{"compound": "Sc2ZrCo", "space_group": "Cmcm", "method": "DFT-r2SCAN", "bulk modulus [GPa]": 78}
{"compound": "BaZn2Sb2", "space_group": "Pnma", "method": "r2SCAN+rVV10", "bulk modulus [GPa]": 48}
{"compound": "MgCd4Te5", "space_group": "I-4", "method": "r2SCAN+rVV10", "bulk modulus [GPa]": 42}
{"compound": "ScGaO3", "space_group": "R3c", "method": "DFT-r2SCAN", "bulk modulus [GPa]": 194}